Calculated properties

- TlSb (space group P6$_{3}$mc, #186): DFT-HSE06 calculated electronic band gap 0.00 eV
- CaTi$_{2}$N$_{3}$ (01$\bar{1}$2) (space group P$\bar{3}$m1, #164): DFT-r2SCAN surface energy per unit area 1.03 J/m^2
- CuAlSeS (101) (space group I2$_{1}$2$_{1}$2$_{1}$, #24): r²SCAN+rVV10 surface energy per unit area 0.66 J/m^2
- Ti$_{2}$GaGe$_{3}$ (113) (space group Amm2, #38): DFT-r2SCAN r2SCAN-calculated energy of nondissociative adsorption of N$_{2}$ -0.67 eV
- MgAl$_{2}$O$_{4}$ spinel: DD-RSH-CAM calculated DD-RSH-CAM band gap 9.40 eV
- Rh6In3Sn2B2 (space group P-62m): DFT-r2SCAN net spin moment 0.00 μB per atom
- Ca2GaPN4 (space group I-4): G0W0 with spin-orbit coupling calculated electronic band gap 5.41 eV
- NaNd(CO$_{3}$)$_{2}$ (space group Pmc2$_{1}$, #26): DFT-r2SCAN K$_{0}$ 83 GPa